Computed values

Zr3N2S (P63/mmc) was studied in r2SCAN, where its formation energy equals -1.9 eV/atom.